| Formula | System | Method | Remark | Energy of the reaction-path starting point relative to the neutral dangling bond and H2 at infinite separation [eV] |
|---|---|---|---|---|
| hollow-site C adatom dangling bond backed by three Si near the SiO2/4H-SiC interface on the polar faces (model 3) | 0.5 Å into the amorphous SiO2 from interface 1, the Si face, (0001), of 4H-SiC against SiO2, total charge 0, reaction: C• + H2 → C-H + H | r2SCAN | one path at one site in one model; the reactants have a lower arrangement; the same calculation in HSE06 missed its lab check | 0.36 |